Mg4Ta3TiN8 [R-3m], C_N (next to 3 Mg, 2 Ta and 1 Ti), 1 in 16 by r2SCAN → substitutional energy 2.08 eV
Ca2ScPt7P3 [I-4m2], Ne_i^0, 26-atom cell, from the pure elements by PBEsol → formation enthalpy 2.69 eV
KNaGdTaO5 [P4/nmm], Cl substituting for O (6-fold site), 1 in 20 by PBEsol → length of lattice vector a 5.682 angstrom, c 8.412 angstrom, ⟨dNN⟩ at the dopant site 2.508 angstrom, volumetric strain based on volume per atom 3.895 %
Be3Zn2CdSe3Te3 [P31m] by TASK → harmonic mean of the directional hole effective masses 0.392 mₑ
Pd6Ag2B [Fm-3m] by r²SCAN+SOC → DOS within ~0.2 eV of EF 0.349 states/eV per atom
Sc2CrC2 (001) surface [C2/m], 22.0 Å film by PBEsol → electron work function 3.39 eV
wurtzite silicon carbide, S_C, 1 in 18 by HLE16 (remark: doubtful) → real refractive index (193 nm) 3.953
ThRuSi3 [I4mm], V_Si^0 (5-fold site), 25-atom cell by r2SCAN → DOS within ~0.4 eV of EF 0.333 states/eV per atom
In5Al [Cmmm], V_In^0 (site 3 of 3), 36-atom cell by r2SCAN → DOS within ~0.4 eV of EF 0.438 states/eV per atom
ordered Mg2TiSi0.5Ge0.5N4 [Pm] by MN15-L → electron effective mass 1.17 mₑ
SrMgSn (001) surface [Pnma], 13.1 Å film by TM (remark: doubtful: it includes the strain energy of another functional's geometry) → E_surf 0.86 J/m^2
MgCu2SnTe4 [I-42m], Nb_Sn, 1 in 4 by PBEsol (remark: doubtful: the moment doesn't fit the electron count, so bands are partly filled on this k-mesh) → total spin magnetic moment of the cell 0.704 Bohr magnetons, largest local spin magnetic moment μ_spin 0.544 Bohr magnetons
BeNi2Si [P4/mmm] by PBEsol → DOS within ~0.4 eV of EF 0.451 states/eV per atom
Rh2NiZn3 [P-3m1], Al substituting for Zn (next to 1 Ni, 7 Rh and 6 Zn), 1 in 18 by PBEsol → substitutional energy -1.63 eV
Ag5In [P-62m] by r2SCAN → length of lattice vector a 5.075 angstrom, c 4.829 angstrom
La2Pd3Ge5 [C2/c] by r2SCAN → length of lattice vector a 11.99 angstrom, b-axis lattice constant 12.25 angstrom, c 6.244 angstrom
Cd2Zn5S5Te2 [R3m], N substituting for S (site 1 of 5), 1 in 15 by r2SCAN → length of lattice vector a 4.005 angstrom, c 69.97 angstrom, ⟨d⟩ from the doped site to its 4 NNs 1.983 angstrom, volumetric strain based on volume per atom -2.368 %
MnPd5S [P4/mmm] by PBEsol+DMFT → largest persistent d-electron local moment in the paramagnet 4.310 Bohr magnetons, largest unscreened (instantaneous) d-shell local moment 4.367 Bohr magnetons
oP10-iron tetraboride, Ni_Fe, 1 in 8 by PBEsol → DOS within ~0.4 eV of EF 0.353 states/eV per atom
Cs2LiFeCl6 [Fm-3m] by PET-OMat-S (machine-learned potential) (remark: not the ground state) → B0 22 GPa
CuAgAl2S2Te2 [P1] by HSE06 → E_f -0.68 eV atom⁻¹
InClBr2 [C2], nanosheet, 2 layers by r²SCAN+D3(BJ) → ionization potential 7.74 eV
chalcopyrite CuBSe2 by PBEsol → B0 101 GPa
ScRuRh2B [P4/mmm] by PBEsol → DOS within ~0.4 eV of EF 0.611 states/eV per atom